[DFT (r2SCAN)] Ca2SnS4 [Pbam, no. 55], (100)-oriented surface, 17.6 Å thick film: electron affinity (EA) = 4.85 eV
[PET-OMAD-S (machine-learned potential)] In5AlP2As4 [P3m1], Sb substituting for P (next to 3 Al and 1 In), 1 in 8: substitution energy = 0.34 eV
[TASK] Se3S5 [P1]: electron effective mass = 0.57 m0
[hybrid DFT (HSE06)] InAlBP3 [Imm2, no. 44], (010)-oriented surface, 7.4 Å thick film: calculated band-gap energy = 0.36 eV
[DFT-PBEsol] Fe8Ga [I4/mmm], (110) surface, 11.9 Å film: γ_surf = 3.03 J m-2
[r2SCAN+SOC] TaRuSi [P2_1/m, no. 11], (010)-oriented surface, 7.4 Å thick film: calculated band-gap energy = 0.00 eV; vs expt.: bulk TaRuSi (oI36, Ima2): band gap 0 eV (a metal, no gap)
[hybrid DFT (HSE06)] La2Ru2Al [Immm], (100) surface, 6.0 Å film (remark: doubtful: it includes the strain energy of another functional's geometry): γ_surf = 1.16 J m-2
[DFT (r2SCAN)] Pt7Au2 [P-31m, no. 162], (0001)-oriented surface, 13.7 Å thick film: work function φ = 5.82 eV